r²SCAN with a full core hole run on amorphous Ga-Zn oxide (Ga:Zn = 2:1), O atom (neighbours Ga at 1.80 Å (which has 4 O), Zn at 1.91 Å (4 O), Ga at 1.99 Å (5 O)), defect-free, quenched sample 3, 1 eV broadening, energy scale calibrated to ZnO's measured peak (remark: not checked against measurements; a learned potential made the glass) finished: O K-edge absorption intensity at the top of peak 1 of 4 (as a cross section) = 0.86 Mb, O K-edge absorption cross section at the 2nd of 4 peaks = 0.83 Mb, oxygen K-edge X-ray absorption cross section at peak 3 of 4 = 0.72 Mb, O K-edge XAS peak cross-section (peak 4 of 4) = 0.51 Mb
HSE06 on r²SCAN geometries run on Ga-Zn-O in the amorphous phase (Ga:Zn at. ratio 1:2), O atom (bonded to 4 Zn; 2.86 Å from the defect) at an O vacancy (charge +2; the missing O was bonded to 1 Ga and 2 Zn; nearest metals Zn at 2.0 Å, Ga at 2.0 Å, Zn at 2.2 Å, Ga at 3.2 Å and Zn at 3.2 Å) (remark: such values missed their lab check; a learned potential made the glass; includes a lasting rearrangement of the glass) finished: nuclear quadrupole coupling constant C_Q of ¹⁷O = 1.08 MHz
r²SCAN+rVV10 run on SiF4 on pristine TiN(111) with an outermost Ti layer, molecularly adsorbed at 1.08 per nm² (remark: the slab's magnetism is unchecked; the slab's magnetism is probably much exaggerated; at best metastable, as a reacted form is lower in r2SCAN+rVV10) finished: slab deformation energy = 0.08 eV, adsorbate distortion energy = 3.79 eV, interaction energy (E_int) of the distorted fragments, adsorbate and surface = -5.36 eV, ΔEc,nl on adsorption (nonlocal dispersion term) = -0.31 eV, ΔZPE_ads = -0.03 eV, highest adsorbate harmonic frequency = 920 cm-1
r²SCAN molecular dynamics run on rearranged amorphous Si3N4 with F and NH, one impact of a neutral 15 eV Ar atom, straight down the normal, aimed 1.77 Å off the H atom sitting 0.7 Å above the top and 1.30 Å off the N atom at the top, slab at 0 K, depth measured downward from the host's highest atom, negative above (remark: one trajectory, not a mean; a learned potential made the glass) finished: kinetic energy of the target slab 1.3 fs into the simulation = 0.00 eV, kinetic energy of the target slab 8.8 fs into the simulation = 0.00 eV, kinetic energy of the target slab 16.3 fs into the simulation = 0.05 eV, kinetic energy of the target slab 25.3 fs into the simulation = 0.95 eV, kinetic energy of the target slab 35.8 fs into the simulation = 3.28 eV, kinetic energy of the target slab 40.3 fs into the simulation = 3.82 eV
DFT-r2SCAN run on amorphous In-Ga-Zn oxide (In:Ga:Zn = 1:2:1), Ga atom (with a share of the trapped electrons; neighbours O at 1.89, 1.97 and 2.02 Å; H at 2.05 Å; nearest metal Ga at 2.40 Å; 1.69 Å from the defect) at an O vacancy holding one H (charge -1; as H on metal; the missing O was bonded to 1 In and 2 Ga; nearest metals Ga at 1.7 Å, Ga at 2.1 Å, Ga at 2.5 Å, In at 3.2 Å and In at 3.4 Å) (remark: a learned potential made the glass; metals trap two of the electrons, and in HSE06 such forms are almost never as stable as charge +1; includes a lasting rearrangement of the glass) finished: s-electron gain inside the atomic sphere vs. the same atom with no defect = 0.15
RPBE//rev-vdW-DF2 run on adsorbed N2O on Me-amd-precovered (2.5 nm⁻²) Ir(111), 1.61 nm² cell, Me-amd: N,N'-dimethylacetamidinate (remark: the same calculation in rev-vdW-DF2 missed its lab check on clean surfaces; the clean surface's cell may differ in width) finished: ΔΔE_ads vs. clean surface (positive = weaker binding) = -0.31 eV
PBEsol on r²SCAN geometries run on tungsten mononitride (Pm-3m), Sn_i diffusion (remark: not checked against measurements; a lower path may be missing) finished: migration energy for three-dimensional diffusion = 5.62 eV, solution energy at the highest saddle point, relative to bulk Sn = 10.02 eV
optB88-vdW//rev-vdW-DF2 run on Rh(EtCp)(CO)2 adsorbed on Rh(111) precovered with 10.2 H per nm², surface cell area 1.57 nm² (remark: the same calculation in rev-vdW-DF2 missed its lab check on clean surfaces; it may split as it lands) finished: ΔΔE_ads vs. clean surface (positive = weaker binding) = 0.27 eV
r²SCAN molecular dynamics run on monoclinic HfO2(-111), initially bare, with 0.8 HBr per nm² added, recoil ejection of Br from the surface, primary knock-on atom Br in the topmost position, 3 Br–Hf bonds to the slab, directed along the normal toward vacuum, 1.31 nm² cell, 0 K (remark: not checked against measurements; it probably comes clear as an ion, and the cost of making it neutral is counted) finished: threshold recoil energy = 5.49 eV, threshold recoil energy normalized to the frozen-atom removal energy = 1.09
r²SCAN molecular dynamics run on Br-terminated Si(100)-(2×1) (one Br per dimer atom), one impact of a neutral 25 eV Ne atom, straight down the normal, aimed 0.93 Å off the Br atom sitting 2.1 Å above the top and 0.70 Å off the Si atom at the top, slab at 0 K, depth measured downward from the host's highest atom, negative above (remark: one trajectory, not a mean) finished: instantaneous penetration depth of the projectile at 0.8 fs = -5.37 Å, instantaneous penetration depth of the projectile at 5 fs = -4.72 Å, instantaneous penetration depth of the projectile at 9.3 fs = -4.07 Å, instantaneous penetration depth of the projectile at 13.7 fs = -3.43 Å, instantaneous penetration depth of the projectile at 16.9 fs = -3.07 Å, instantaneous penetration depth of the projectile at 19.5 fs = -2.86 Å
PBE0-D3(BJ)/SMD//B3LYP-D4 with 12 explicit outer waters run on displacement of 2 H2O from aqueous [Fe(C3H2O4)(H2O)4] by C3H2O4²⁻ to form [Fe(C3H2O4)2(H2O)2]²⁻, ligand, in any protonation state: malonate (remark: the same calculation in ωB97M-V/SMD missed its lab check; the method's mean absolute error on like measurements is 3.3 log units) finished: lg K for complex formation at 25 °C = 5.4
DFT-PBEsol run on N diffusion along the Σ3 (110) twist grain boundary in bcc Mo (remark: the same calculation in r2SCAN missed its lab check) finished: relative energy of substitutional N, referenced to the most stable N state there = 1.71 eV, energy of the N interstitial relative to the lowest-energy N configuration there = 0.00 eV